Compound & System & Functional & Remark & Electric quadrupole coupling constant C_Q of the O-17 nucleus [MHz] & η$_Q$ \\
\hline
InGaZnO$_4$ quenched into the amorphous state at 3 K ps⁻¹ & O atom (bonded to 1 In, 1 Ga and 2 Zn at 1.89 to 2.16 Å), pristine structure from quench run 4 & r2SCAN & such values missed their lab check; a learned potential made the glass & -2.62 & 0.55 \\